Task: estimate the r²SCAN result for InRhLa in #12.
Answer: electron occupation of the 5d subshell per lanthanum atom 2.1, lanthanum 5d band centre (filled states only, Fermi level at zero) -2.33 eV, electron occupation of the 4f subshell per lanthanum atom 0.2, lanthanum 4f band centre (filled states only, Fermi level at zero) -1.75 eV, electron occupation of the 4d subshell per rhodium atom 8.3 and rhodium 4d band centre (filled states only, Fermi level at zero) -2.43 eV

Task: estimate the r²SCAN result for BiInPt2Zr2 in #122.
Answer: electron occupation of the 4d subshell per zirconium atom 2.9, VBM-referenced center of mass of the occupied Zr 4d partial DOS -2.17 eV, electron occupation of the 5d subshell per platinum atom 8.9, VBM-referenced center of mass of the occupied Pt 5d partial DOS -3.77 eV, electron occupation of the 5s subshell per indium atom 1.2 and VBM-referenced center of mass of the occupied In 5s partial DOS -5.79 eV

Task: estimate the r²SCAN result for GaRhLa in #129.
Answer: electron occupation of the 5d subshell per lanthanum atom 2.1, lanthanum 5d band centre (filled states only, Fermi level at zero) -1.96 eV, electron occupation of the 4f subshell per lanthanum atom 0.2, lanthanum 4f band centre (filled states only, Fermi level at zero) -1.77 eV, electron occupation of the 4d subshell per rhodium atom 8.3 and rhodium 4d band centre (filled states only, Fermi level at zero) -2.65 eV

Task: estimate the r2SCAN+rVV10 result for C2HO2Cl3 in #14.
Answer: electron occupation of the 3p subshell per chlorine atom 5.0 and VBM-referenced center of mass of the occupied Cl 3p partial DOS -1.68 eV

Task: estimate the r2SCAN+rVV10 result for C14H12InN5O8 in #41.
Answer: electron occupation of the 2p subshell per oxygen atom 4.7, VBM-referenced center of mass of the occupied O 2p partial DOS -2.70 eV, electron occupation of the 2p subshell per nitrogen atom 3.3, VBM-referenced center of mass of the occupied N 2p partial DOS -4.71 eV, electron occupation of the 1s subshell per hydrogen atom 0.6 and VBM-referenced center of mass of the occupied H 1s partial DOS -5.51 eV

Task: estimate the r²SCAN result for RhZnAgF6 in #163.
Answer: electron occupation of the 4d subshell per silver atom 9.9, VBM-referenced center of mass of the occupied Ag 4d partial DOS -0.94 eV, electron occupation of the 3d subshell per zinc atom 10, VBM-referenced center of mass of the occupied Zn 3d partial DOS -4.92 eV, electron occupation of the 4d subshell per rhodium atom 7.1 and VBM-referenced center of mass of the occupied Rh 4d partial DOS -2.10 eV

Task: estimate the r²SCAN result for Sc4IrAl3 in Pmmm.
Answer: electron occupation of the 3d subshell per scandium atom 1.9, scandium 3d band centre (filled states only, Fermi level at zero) -2.23 eV, electron occupation of the 5d subshell per iridium atom 8.0, iridium 5d band centre (filled states only, Fermi level at zero) -3.11 eV, electron occupation of the 3p subshell per aluminum atom 2.4 and aluminum 3p band centre (filled states only, Fermi level at zero) -2.76 eV

Task: estimate the r²SCAN result for In3Ir2ZrHf2 in #38.
Answer: electron occupation of the 5d subshell per hafnium atom 3.0, hafnium 5d band centre (filled states only, Fermi level at zero) -2.95 eV, electron occupation of the 4d subshell per zirconium atom 3.0, zirconium 4d band centre (filled states only, Fermi level at zero) -2.75 eV, electron occupation of the 5d subshell per iridium atom 8.0 and iridium 5d band centre (filled states only, Fermi level at zero) -3.34 eV

Task: estimate the r²SCAN result for Ga3Ni4Y2Si in #115.
Answer: electron occupation of the 4d subshell per yttrium atom 2.1, yttrium 4d band centre (filled states only, Fermi level at zero) -2.64 eV, electron occupation of the 3d subshell per nickel atom 8.9, nickel 3d band centre (filled states only, Fermi level at zero) -2.06 eV, electron occupation of the 4s subshell per gallium atom 1.2 and gallium 4s band centre (filled states only, Fermi level at zero) -6.89 eV

Q: What does r²SCAN give for PdCrP in #189?
A: The electron occupation of the 3d subshell per chromium atom is 5.0, the chromium 3d band centre (filled states only, Fermi level at zero) is -1.90 eV, the electron occupation of the 4d subshell per palladium atom is 9.2, the palladium 4d band centre (filled states only, Fermi level at zero) is -4.03 eV, the electron occupation of the 3p subshell per phosphorus atom is 3.8 and the phosphorus 3p band centre (filled states only, Fermi level at zero) is -4.66 eV.

Task: estimate the r²SCAN result for NaLiZnP2O7 in C2221.
Answer: electron occupation of the 3d subshell per zinc atom 9.9, VBM-referenced center of mass of the occupied Zn 3d partial DOS -3.83 eV, electron occupation of the 3p subshell per phosphorus atom 1.1, VBM-referenced center of mass of the occupied P 3p partial DOS -5.05 eV, electron occupation of the 2p subshell per oxygen atom 5.1 and VBM-referenced center of mass of the occupied O 2p partial DOS -2.78 eV

Q: What does r²SCAN give for GaCaF5 in #19?
A: The electron occupation of the 4s subshell per gallium atom is 0.4, the VBM-referenced center of mass of the occupied Ga 4s partial DOS is -4.89 eV, the electron occupation of the 4p subshell per gallium atom is 0.5, the VBM-referenced center of mass of the occupied Ga 4p partial DOS is -2.88 eV, the electron occupation of the 2p subshell per fluorine atom is 5.7 and the VBM-referenced center of mass of the occupied F 2p partial DOS is -1.42 eV.

Task: estimate the r²SCAN result for ZrFeIn5 in P4/mmm.
Answer: electron occupation of the 4d subshell per zirconium atom 3.3, zirconium 4d band centre (filled states only, Fermi level at zero) -2.29 eV, electron occupation of the 3d subshell per iron atom 6.8, iron 3d band centre (filled states only, Fermi level at zero) -2.56 eV, electron occupation of the 5s subshell per indium atom 1.1 and indium 5s band centre (filled states only, Fermi level at zero) -6.22 eV

Q: What does r²SCAN give for ReGd2B6 in #55?
A: The electron occupation of the 5d subshell per gadolinium atom is 2.1, the gadolinium 5d band centre (filled states only, Fermi level at zero) is -3.42 eV, the electron occupation of the 4f subshell per gadolinium atom is 7.0, the gadolinium 4f band centre (filled states only, Fermi level at zero) is -3.91 eV, the electron occupation of the 5d subshell per rhenium atom is 5.7 and the rhenium 5d band centre (filled states only, Fermi level at zero) is -2.45 eV.

Q: What does r²SCAN give for SnVSb in #70?
A: The electron occupation of the 3d subshell per vanadium atom is 4.1, the vanadium 3d band centre (filled states only, Fermi level at zero) is -1.83 eV, the electron occupation of the 5s subshell per tin atom is 1.5, the tin 5s band centre (filled states only, Fermi level at zero) is -7.41 eV, the electron occupation of the 5p subshell per tin atom is 2.7 and the tin 5p band centre (filled states only, Fermi level at zero) is -3.52 eV.

Task: estimate the r²SCAN result for CuPd14Rh in #38.
Answer: electron occupation of the 4d subshell per rhodium atom 8.2, rhodium 4d band centre (filled states only, Fermi level at zero) -2.53 eV, electron occupation of the 4d subshell per palladium atom 9.3, palladium 4d band centre (filled states only, Fermi level at zero) -2.63 eV, electron occupation of the 3d subshell per copper atom 9.8 and copper 3d band centre (filled states only, Fermi level at zero) -2.01 eV

Task: estimate the r2SCAN+rVV10 result for UO2(O2)·4H2O in C2/c.
Answer: electron occupation of the 6d subshell per uranium atom 1.6, VBM-referenced center of mass of the occupied U 6d partial DOS -3.28 eV, electron occupation of the 5f subshell per uranium atom 2.6, VBM-referenced center of mass of the occupied U 5f partial DOS -1.65 eV, electron occupation of the 2p subshell per oxygen atom 4.7 and VBM-referenced center of mass of the occupied O 2p partial DOS -3.29 eV

Q: What does r²SCAN give for Al4CuRh3La2 in #115?
A: The electron occupation of the 5d subshell per lanthanum atom is 2.1, the lanthanum 5d band centre (filled states only, Fermi level at zero) is -2.57 eV, the electron occupation of the 4f subshell per lanthanum atom is 0.2, the lanthanum 4f band centre (filled states only, Fermi level at zero) is -1.89 eV, the electron occupation of the 4d subshell per rhodium atom is 8.5 and the rhodium 4d band centre (filled states only, Fermi level at zero) is -2.64 eV.

Task: estimate the r2SCAN+rVV10 result for C22H32NiO4P2S4 in #2.
Answer: electron occupation of the 3d subshell per nickel atom 8.8, VBM-referenced center of mass of the occupied Ni 3d partial DOS -0.91 eV, electron occupation of the 1s subshell per hydrogen atom 0.7, VBM-referenced center of mass of the occupied H 1s partial DOS -5.80 eV, electron occupation of the 2p subshell per carbon atom 2.9 and VBM-referenced center of mass of the occupied C 2p partial DOS -5.60 eV

Task: estimate the r²SCAN result for Sn3Pd4Ba2Ge in #115.
Answer: electron occupation of the 5p subshell per tin atom 2.9, tin 5p band centre (filled states only, Fermi level at zero) -2.55 eV, electron occupation of the 4s subshell per germanium atom 1.6, germanium 4s band centre (filled states only, Fermi level at zero) -8.12 eV, electron occupation of the 4p subshell per germanium atom 3.0 and germanium 4p band centre (filled states only, Fermi level at zero) -2.48 eV

Task: estimate the r2SCAN+rVV10 result for BeCeRbSe3 in #11.
Answer: electron occupation of the 4p subshell per rubidium atom 6.0, VBM-referenced center of mass of the occupied Rb 4p partial DOS -11.74 eV, electron occupation of the 5d subshell per cerium atom 1.7, electron occupation of the 4f subshell per cerium atom 1.2, VBM-referenced center of mass of the occupied Ce 4f partial DOS -0.30 eV and electron occupation of the 4p subshell per selenium atom 4.7

Task: estimate the r²SCAN result for AgPt4Pd in #123.
Answer: electron occupation of the 4d subshell per palladium atom 9.2, palladium 4d band centre (filled states only, Fermi level at zero) -2.82 eV, electron occupation of the 5d subshell per platinum atom 9.0, platinum 5d band centre (filled states only, Fermi level at zero) -3.09 eV, electron occupation of the 4d subshell per silver atom 9.8 and silver 4d band centre (filled states only, Fermi level at zero) -4.31 eV

Q: What does r²SCAN give for Ga2PdHo in #63?
A: The electron occupation of the 4p subshell per gallium atom is 2.2 and the gallium 4p band centre (filled states only, Fermi level at zero) is -2.92 eV.

Q: What does r2SCAN+rVV10 give for ScCe2Rb2S6 in #12?
A: The electron occupation of the 4p subshell per rubidium atom is 6.0, the rubidium 4p band centre (filled states only, Fermi level at zero) is -11.15 eV, the electron occupation of the 5d subshell per cerium atom is 2.0, the electron occupation of the 4f subshell per cerium atom is 1.1, the cerium 4f band centre (filled states only, Fermi level at zero) is -0.92 eV and the electron occupation of the 3d subshell per scandium atom is 1.5.

Task: estimate the r²SCAN result for Nb4AuC2As in P-6m2.
Answer: electron occupation of the 4d subshell per niobium atom 4.1, niobium 4d band centre (filled states only, Fermi level at zero) -3.35 eV, electron occupation of the 5d subshell per gold atom 9.5, gold 5d band centre (filled states only, Fermi level at zero) -4.60 eV, electron occupation of the 2p subshell per carbon atom 3.2 and carbon 2p band centre (filled states only, Fermi level at zero) -4.55 eV

Q: What does r²SCAN give for EuS2C2N2 in #15?
A: The electron occupation of the 5d subshell per europium atom is 0.9, the VBM-referenced center of mass of the occupied Eu 5d partial DOS is -6.19 eV, the electron occupation of the 4f subshell per europium atom is 6.9, the VBM-referenced center of mass of the occupied Eu 4f partial DOS is -0.13 eV, the electron occupation of the 2p subshell per carbon atom is 2.1 and the VBM-referenced center of mass of the occupied C 2p partial DOS is -7.01 eV.

Task: estimate the r2SCAN+U result for Ac2NpO5 in C2/c.
Answer: electron occupation of the 6d subshell per actinium atom 1.1, VBM-referenced center of mass of the occupied Ac 6d partial DOS -3.57 eV, electron occupation of the 5f subshell per actinium atom 0.4, VBM-referenced center of mass of the occupied Ac 5f partial DOS -2.98 eV, electron occupation of the 6d subshell per neptunium atom 1.4 and VBM-referenced center of mass of the occupied Np 6d partial DOS -3.91 eV

Task: estimate the r2SCAN+rVV10 result for La2NTe in #66.
Answer: electron occupation of the 5d subshell per lanthanum atom 1.7, VBM-referenced center of mass of the occupied La 5d partial DOS -2.88 eV, electron occupation of the 4f subshell per lanthanum atom 0.2, VBM-referenced center of mass of the occupied La 4f partial DOS -2.51 eV, electron occupation of the 2p subshell per nitrogen atom 3.7 and VBM-referenced center of mass of the occupied N 2p partial DOS -2.96 eV

Q: What does r²SCAN give for Sc3IrGa3Si2 in P-62m?
A: The electron occupation of the 4p subshell per gallium atom is 2.3, the gallium 4p band centre (filled states only, Fermi level at zero) is -4.29 eV, the electron occupation of the 3p subshell per silicon atom is 3.1 and the silicon 3p band centre (filled states only, Fermi level at zero) is -3.57 eV.

Q: What does r2SCAN+U give for Cu5Mn2P4O18H2 in #2?
A: The electron occupation of the 3p subshell per phosphorus atom is 1.0, the VBM-referenced center of mass of the occupied P 3p partial DOS is -5.91 eV, the electron occupation of the 2p subshell per oxygen atom is 5.1 and the VBM-referenced center of mass of the occupied O 2p partial DOS is -3.81 eV.

Task: estimate the r²SCAN result for BiPd2La in #59.
Answer: electron occupation of the 6s subshell per bismuth atom 1.6, bismuth 6s band centre (filled states only, Fermi level at zero) -11.45 eV, electron occupation of the 6p subshell per bismuth atom 3.4 and bismuth 6p band centre (filled states only, Fermi level at zero) -3.12 eV

Task: estimate the r2SCAN+rVV10 result for C14H14AgClN4O6 in #15.
Answer: electron occupation of the 2p subshell per nitrogen atom 3.6, VBM-referenced center of mass of the occupied N 2p partial DOS -5.41 eV, electron occupation of the 1s subshell per hydrogen atom 0.7, VBM-referenced center of mass of the occupied H 1s partial DOS -6.56 eV, electron occupation of the 3p subshell per chlorine atom 1.4 and VBM-referenced center of mass of the occupied Cl 3p partial DOS -8.39 eV